Compound  Symmetry  Theory  Theoretical bandgap energy [eV]  observed
BaTlF<sub>5</sub>  P2<sub>1</sub>2<sub>1</sub>2<sub>1</sub>  HSE06 hybrid DFT  4.38  -
CaBi2ZrS6  C2  r2SCAN meta-GGA  2.12  -
AgBiF4  I41/amd  HSE06 hybrid DFT  4.78  -
Al<sub>2</sub>ZnSe<sub>4</sub>  P-42c  DD-r²SCANH with spin-orbit coupling  4.32  Al2ZnSe4 (I-4): band gap 3.5 eV (single crystal, 298 K)